Computed values

We ran EAM (force field) on a (10-10)-oriented surface of hcp Co [P63/mmc, No. 194] (8.6 Å film) and found that its E_surf is 2.38 J m⁻². Experimentally, Co (β (HCP), P63/mmc) has a mean surface energy of 2.1 J/m². When the (110) surface of Pb2SSe [P4/mmm] (11.9 Å film) is calculated with PET-OMat-S (machine-learned potential), the E_surf is 0.12 J m⁻². We ran PW91 on a (001)-oriented surface of NiAl2 [Immm, No. 71] (12.0 Å film) (remark: doubtful: it includes the strain energy of another functional's geometry) and found that its E_surf is 1.54 J m⁻². When a (100)-oriented surface of Ca2Pd2Ge [Fdd2, No. 43] (7.4 Å film) is calculated with PET-OMat-S (machine-learned potential), the E_surf is 0.98 J m⁻². When the (100) surface of LiSbTe2 [P-421m] (7.3 Å film) is calculated with PBEsol, the E_surf is 0.29 J m⁻². When the (0001) surface of Te [P3121] (11.9 Å film) is calculated with PBE (remark: doubtful: it includes the strain energy of another functional's geometry), the E_surf is 0.31 J m⁻². We ran r²SCAN+D3(BJ)-ATM on a (110)-oriented surface of Mg3Zn2O5 [I4/mmm, No. 139] (6.4 Å film) and found that its E_surf is 1.15 J m⁻². We ran PBEsol on the (100) surface of InGaP2 [Pmn21] (10.0 Å film) and found that its E_surf is 0.74 J m⁻². We ran r2SCAN on a (001)-oriented surface of Pd2TeS3 [P21, No. 4] (6.2 Å film) (remark: doubtful: it includes the strain energy of another functional's geometry) and found that its E_surf is 0.00 J m⁻². We ran SevenNet-0+D3(BJ) (machine-learned potential) on a (110)-oriented surface of SiGeO4 [C2221, No. 20] (5.0 Å film) (remark: doubtful: the cells may differ in a second way, such as a distortion that only some of them made, so their differences needn't come from the stated change) and found that its E_surf is 0.72 J m⁻². When a (110)-oriented surface of LiIn [Pm-3m, No. 221] (14.2 Å film) is calculated with r²SCAN+D4 (remark: doubtful: it includes the strain energy of another functional's geometry), the E_surf is 0.49 J m⁻². When a (11-20)-oriented surface of HfMoN2 [P-6m2, No. 187] (8.9 Å film) is calculated with BLYP (remark: doubtful: it includes the strain energy of another functional's geometry), the E_surf is 0.88 J m⁻². We ran PBE on the (010) surface of Ta2O5 [Cmmm] (13.1 Å film) and found that its E_surf is 0.59 J m⁻². When the (010) surface of InGa2Al2As5 [Imm2] (4.0 Å film) is calculated with TPSS (remark: doubtful: it includes the strain energy of another functional's geometry), the E_surf is 0.48 J m⁻². When a (100)-oriented surface of AlGaAs2 [P-4m2, No. 115] (6.1 Å film) is calculated with PBE, the E_surf is 0.68 J m⁻². When the (110) surface of HgTe [F-43m] (7.1 Å film) is calculated with optB88-vdW (remark: doubtful: it includes the strain energy of another functional's geometry), the E_surf is 0.31 J m⁻².